rev-vdW-DF2//r²SCAN+rVV10 predicts that the reaction O-[C4H12NSi]* + Zr(NMe2)4 → O-Zr(NMe2)3* + [C4H12NSi]NMe2* (Zr(NMe2)4 = tetrakis(dimethylamido)zirconium) at a full inhibitor layer of bis(dimethylamino)dimethylsilane (bound by SiMe2(NMe2)2 + H* → SiC4H12N* + C2H7N; 2.3 per nm²), less one molecule per cell, on hydroxylated m-ZrO2(-111) with 4.5 bridging OH/nm² (lateral cell area: 1.33 nm²) (remark: not checked against measurements; an unconfirmed saddle) has an ETS − E(separated reactants) of 2.18 eV and an ETS − EIS, with the adsorbed state as initial state (IS) of 3.75 eV.

transition-state theory on rev-vdW-DF2//r²SCAN+rVV10 predicts that MoO2Br2 adsorbed on amorphous WO3 with 4.1 OH per nm² (a model of tungsten's native oxide) (1.46 nm² cell, gas at 10 Pa) (remark: not checked against measurements; one patch of a glass that a learned potential made) has a common logarithm of the fraction of sites occupied by the intact molecule at equilibrium at 250 °C, disregarding reactions of -8.6.

r²SCAN on HSE06 geometries gives the oxygen-vacancy pair (O_i–Va_Si) in silicon (charge -1, spin 1/2, about C2v symmetry, nucleus: O with 2 Si at 1.68 Å, part of the defect, 3.05 Å from the atom with the most spin) (remark: in a test radical the isotropic part was over 25% off the all-electron value) a Fermi contact hyperfine coupling a_iso of ¹⁷O of 4.29 MHz and a ¹⁷O anisotropic hfi parameter (A∥ − a)/2 of -1.07 MHz.

HSE06 ΔSCF on r²SCAN+rVV10 geometries predicts that a C atom (bonded to H and 2 C, and to Al of the surface) of intact adsorbed benzene on bare (0001) surface of α-Al2O3 (at a coverage of 0.73/nm²) has a C 1s BE (vs. E_vac of the adsorbate-free surface, one-point calibration to experiment) of 290.62 eV.

transition-state theory on r²SCAN+rVV10 predicts that the reaction C6H4N3* + H2 → benzotriazole + H* at a full inhibitor layer of benzotriazole (bound by benzotriazole + OH* → C6H4N3* + H2O; 2.1 per nm²) on non-crystalline SiO2 with 4.1 surface OH groups per square nanometer (at a gas pressure of 10 Pa, in a 1.45 nm² simulation cell) (remark: this method missed its lab check on layers' densities and losses; one patch of a glass that a learned potential made; the slab has a lower form) has a lg(r_net / s⁻¹) per site, competing pathways excluded, T = 150 °C of -16.0, a lg(r_net / s⁻¹) per site, competing pathways excluded, T = 250 °C of -12.5, a lg(r_net / s⁻¹) per site, competing pathways excluded, T = 350 °C of -10.1 and a lg(r_net / s⁻¹) per site, competing pathways excluded, T = 450 °C of -8.4.

LAK predicts that ScCu4In [F-43m] (r2SCAN structure) has a ballistic conductance per unit area across the (001) plane of 0.0645 ×10¹⁵ S/m², a ballistic conductance per unit area across the (110) plane of 0.0676 ×10¹⁵ S/m² and a ballistic conductance per unit area across the (111) plane of 0.0678 ×10¹⁵ S/m².

LAK + Landauer transport predicts that the Σ27 (552)[1-10] symmetric tilt grain boundary in fcc Cu (remark: the same calculation in r2SCAN missed its lab check) has a specific resistance of 0.248 fΩ m², a mean probability of electron backscattering at the interface of 22.2 % and a Landauer conductance per unit cross-sectional area of 0.8935 ×10¹⁵ S/m².

r²SCAN + Boltzmann transport with a constant mean free path gives orthorhombic osmium diboride (structure optimized with r2SCAN, axes chosen so that b > c > a) (remark: this method missed its lab check; the mean Hall coefficient's sign depends on the scattering that is assumed; the bands' parts of the mean Hall coefficient nearly cancel, so unequal scattering could change even its sign) a weak-field ordinary Hall coefficient at 295 K with the magnetic field along the a axis of -0.501 ×10⁻¹⁰ m³/C, an ordinary Hall coefficient for B ∥ b and ωcτ ≪ 1 at 295 K (RH < 0 for electrons) of -3.07 ×10⁻¹⁰ m³/C, a 295 K low-field ordinary Hall coefficient (B along c, electrons negative, holes positive) of 2.26 ×10⁻¹⁰ m³/C and an ordinary ⟨RH⟩ (295 K, B → 0, orientation average) of -0.436 ×10⁻¹⁰ m³/C.

PBEsol on r²SCAN+rVV10 geometries predicts that rutile TiO2 with 1 Sn for Ti in 8 formula units (stress-free, space group C2/m, the ideal rutile cell's axes a ≤ b) (remark: this method missed its lab check) has an optical dielectric constant along the a axis of 6.81, an ion-clamped dielectric constant along b of 6.81 and a c-axis electronic dielectric constant of 8.07.

PBEsol on rescaled r²SCAN geometries gives Mo3Al [Pm-3n, cubic] (remark: not checked against measurements) a bulk Sharvin conductance per unit area in the [111] direction at room temperature of 0.497 ×10¹⁵ S/m².

rev-vdW-DF2 predicts that the reaction SiBr2CH3* → CH3* + SiBr2* on Si-terminated NbSi2(10-12) has a length of the breaking C-Si bond in the transition state of 2.25 angstrom, an abs(ν_imag) at the TS, rigid slab of 252 cm⁻¹, a net Bader charge of the adsorbate at the transition state of -0.63 e and a ΔE_ZPE‡ for the forward reaction of -0.03 eV.

r²SCAN on r²SCAN+rVV10 geometries predicts that one HCl molecule in hydrogenated amorphous silicon, with 10% H (modelled as H12Si108) (remark: not checked against measurements; a learned potential made the glass; for the intact gas, which may also react with the glass) has a solution energy at the most stable site (relative to the free gas, negative if bound, median of 5 cells) of 0.11 eV.

ωB97X-D3(BJ) gives the product-complex minimum on the gas-phase potential energy surface for MoF6 + Si(NH2)4 → Mo(NH2)F5 + SiF(NH2)3 (singlet; second reactant: a molecular model of an amino group; surface modeled: silicon nitride) a molybdenum–fluorine distance for the bond that the reaction cleaves of 5.16 angstrom, a Mo–F Mayer BO (bond cleaved in the reaction) of 0.00, a silicon–nitrogen distance for the bond that the reaction cleaves of 3.59 angstrom, a Si–N Mayer BO (bond cleaved in the reaction) of 0.00, a separation of the molybdenum and nitrogen atoms between which the reaction forms a bond of 1.88 angstrom and a bond order (Mayer) of the Mo–N bond formed on going from reactants to products of 1.49.

RPBE//rev-vdW-DF2 gives the reaction SiICH2CHCH2* → CH2CHCH2* + SiI* on Si-terminated IrSi(011) (axes b < a < c) a forward barrier Ea,fwd, referenced to the adsorbed reactant of 0.96 eV.

TASK on r²SCAN geometries gives InGaZnO4 (R3m) with Nb on 6.25% of the Ga sites (7.7×10²⁰ cm⁻³) (crystal with Ga and Zn in separate layers, periodic array of neutral dopants, at the undoped r2SCAN lattice, site symmetry m, no spin-orbit coupling) (remark: not checked against measurements; another form is close in energy, and other methods may prefer it) a percentage contribution of niobium to the conduction band minimum (CBM) of 0.5 % and a conduction-band-edge spin splitting ΔEc (minority − majority) of 0.019 eV.

RPBE predicts that regular network Al-O bond near the interface of a-SiO2 with an a-Al2O3 overlayer (0.6 Å into the amorphous Al2O3 from interface 1, total charge 0, reaction: Al-O + H2O → Al-OH + H-O) (remark: one path at one site in one model; the bonds that change differ from those named; an end point may not be fully relaxed; the path dips below its end; not checked against measurements) has an energy change of the reaction (products minus reactants) of 0.55 eV.

CCSD(T)//ωB97X-D3(BJ) gives the dissociative (e,2e) reaction of gas-phase MoHCl4 leading to neutral MoCl4 and the H⁺ ion (remark: not checked against measurements) an Eth (thermochemical, 0 K) of 14.94 eV.

r²SCAN+rVV10 on rescaled rev-vdW-DF2 geometries gives migration of the C atom deeper into Ru at its (10-10) surface (C areal density 1.4 nm⁻², initial state: most stable surface site, final state: most stable subsurface site no deeper than 2.15 Å) (remark: a lower route may have been missed) a ZPE-uncorrected overall barrier of 0.97 eV.

r2SCAN gives an O atom (bonded to 2 Ga and 2 Zn; 3.20 Å from the defect) at an O vacancy holding one H (charge +1; as H on metal; the missing O was bonded to 1 Ga and 3 Zn; nearest metals Ga at 1.8 Å, Zn at 2.1 Å, Zn at 2.3 Å, Zn at 2.8 Å and Zn at 2.9 Å) in amorphous InGaZnO4 (cooled at 270 K/ps) (remark: such values missed their lab check; a learned potential made the glass) a ¹⁷O QCC (C_Q) of -2.56 MHz and an asymmetry ηQ of the quadrupole coupling tensor of 0.33.

LDA gives Pca2₁ Hf0.5Zr0.5O2 with 6.25% Gd on cation sites, compensated by vacancies on 1.56% of O sites (ε_biax = 0%, (001) film, one Hf15Zr15Gd2O63 SQS, monodomain, axes: 1 long, 3 along P (P = 0 in fluorite)) (remark: not checked against measurements) an elastic stiffness coefficient c11 (Voigt notation) of 392 GPa, an elastic stiffness coefficient c22 (Voigt notation) of 385 GPa, an elastic stiffness coefficient c33 (Voigt notation) of 374 GPa, an elastic stiffness coefficient c23 (Voigt notation) of 132 GPa, an elastic stiffness coefficient c13 (Voigt notation) of 132 GPa and an elastic stiffness coefficient c12 (Voigt notation) of 164 GPa.

LDA gives (Dy, Ta) co-doped anatase TiO2 (1 Dy_Ti + 1 Ta_Ti in 8 f.u.) (lowest-energy configuration found, relaxed at zero stress, space group Cm, ideal anatase axes a ≤ b, single domain, clamped, 0 K) (remark: the same calculation in r2SCAN+rVV10 missed its lab check; a very soft mode makes the permittivity uncertain along one axis; functionals disagree on whether it's polar; the cell is polar, so this may be a frozen ferroelectric's response) a smallest principal static dielectric constant εs,min of 21.7, a middle eigenvalue of the static dielectric tensor of 48.8 and a static dielectric constant εs (largest principal component) of 127.

HSE06-D3(BJ)//r²SCAN+rVV10 gives the etch reaction 1/2 Cr2O3(s) + 3 Hhfac(g) → Cr(hfac)3(g) + 1.5 H2O(g) of bulk crystalline Cr2O3 [R-3c] (remark: only r2SCAN+rVV10 has a lab check's verdict) an overall reaction energy, normalized per atom removed of -0.55 eV.

r²SCAN+rVV10 on rescaled r²SCAN geometries gives fluorine in an interstitial position (F_i) in titanium trialuminide [I4/mmm, tetragonal] (p(F2) = 1 bar, compound formation neglected) (remark: not checked against measurements; beyond the dilute limit, so only a formal value) a base-10 logarithm of the solid solubility of fluorine at 100 °C in atoms per matrix atom of 16.0, a base-10 logarithm of the solid solubility of fluorine at 400 °C in atoms per matrix atom of 7.1 and a base-10 logarithm of the solid solubility of fluorine at 800 °C in atoms per matrix atom of 3.1.

r²SCAN-D4//PBE0-D3(BJ) predicts that the gas-phase reaction VO(OiPr)3 → VO(OiPr)2 + OiPr (remark: not checked against measurements) has a reaction enthalpy for bond cleavage at 298 K of 380.9 kJ/mol.

ωB97M-V/C-PCM//B3LYP-D4 gives the aqueous cleavage of the Hf-N bond of Hf(NH2)3-NHHf(NH2)3 (a cluster model of a nitrogen-rich nitride of Hf) by H3PO4 (3 additional explicit water molecules, 1 M etchant, pathway in which the metal first binds the incoming group) (remark: this method missed its lab check; includes the metal's uptake of water; the metal may hold too few waters; forms with a further bridge, which can be much lower, were left out) a Gibbs free energy of the third intermediate (bond intact, new non-water ligand on the metal) relative to the separated reactants at 25 °C of -579.2 kJ/mol, a TS4 Gibbs energy ΔG referenced to the separate reactants at 25 °C (transfer of hydrogen) of -550.6 kJ/mol, a Gibbs energy of the fourth intermediate relative to the separated reactants (with the bond whole and a new group other than water on the metal, 25 °C) of -566.1 kJ/mol, a ΔG(TS5, Hf-N breaking) at 25 °C relative to separated reactants of -510.2 kJ/mol and a Gibbs free energy of the product complex relative to the separated reactants at 25 °C of -508.7 kJ/mol.

HSE06 on r²SCAN geometries gives a Ga atom (bonded to 4 O; 3.67 Å from the defect) at interstitial H (charge +1; as a hydroxyl; nearest metals Ga at 2.4 Å, Ga at 2.4 Å, Ga at 2.7 Å, Ga at 2.7 Å and Ga at 2.7 Å) in glassy Ga2O3 (remark: such values missed their lab check; a learned potential made the glass) a nuclear quadrupole coupling constant C_Q of ⁷¹Ga of -19.3 MHz.

B2GP-PLYP-D3(BJ)//ωB97X-D3(BJ) predicts that the gas-phase ion-pair formation e⁻ + BH3(OMe2) → BH2(OMe2)⁺ + H⁻ + e⁻ (remark: not checked against measurements) has an Eth (thermochemical, 0 K) of 8.65 eV.

harmonic transition-state theory on optB88-vdW//rev-vdW-DF2 predicts that the reaction TaCl3* → TaCl2* + Cl* on Si-terminated TaSi2(10-12) (remark: the same calculation in rev-vdW-DF2 missed its lab check on barriers; the surface itself rearranges; the saddle is mainly another motion than the bond's breaking) has a log10 of the rate constant of the forward reaction in s⁻¹ at 200 °C of 8.2, a log10 of the rate constant of the forward reaction in s⁻¹ at 300 °C of 9.0 and a log10 of the rate constant of the forward reaction in s⁻¹ at 400 °C of 9.6.

r2SCAN predicts that the 98 O atoms in a-In–Ga–Zn–O with cation ratio In:Ga:Zn = 2:2:1 (defect-free quenched configuration #7) (remark: not checked against measurements; a learned potential made the glass) has a mean O 1s core-level binding-energy shift in the initial-state approximation for the 6 sites coordinated by 2 Ga and 1 Zn, referenced to the mean of all O sites of -0.01 eV, an average initial-state O 1s binding energy shift of the 7 atoms coordinated by 3 Ga, relative to the average over all O atoms of 0.30 eV, a mean O 1s core-level binding-energy shift in the initial-state approximation for the 3 sites coordinated by 1 Ga and 2 Zn, referenced to the mean of all O sites of -0.34 eV, a mean O 1s core-level binding-energy shift in the initial-state approximation for the 13 sites coordinated by 2 In and 1 Ga, referenced to the mean of all O sites of -0.18 eV, a mean O 1s core-level binding-energy shift in the initial-state approximation for the 4 sites coordinated by 2 In and 2 Ga, referenced to the mean of all O sites of -0.20 eV and an average initial-state O 1s binding energy shift of the 7 atoms coordinated by 2 In, 1 Ga and 1 Zn relative to the overall O average of 0.11 eV.

ωB97M-V//ωB97X-D3(BJ) gives the gas-phase reaction MoF6 + Si(NH2)4 → Mo(NHSi(NH2)3)F5 + HF (second reactant: a molecular model of an amino group; surface modeled: silicon nitride) a κ_Eck at 100 °C for the highest-lying TS of 1.1, a κ_Eck at 200 °C for the highest-lying TS of 1.1, a κ_Eck at 300 °C for the highest-lying TS of 1 and a κ_Eck at 400 °C for the highest-lying TS of 1.

RPBE//rev-vdW-DF2 predicts that C2H4_ad → 2 CH2_ad on Ir(211) (remark: not checked against measurements) has a surface reaction energy ΔE, each adsorbate in its own cell of -0.22 eV.

ωB97X-D3(BJ) gives gaseous Ti(NEt2)2⁺ (doublet, rearranged, cation of: bis(diethylamido)titanium) a shortest Ti–N distance of 1.855 angstrom.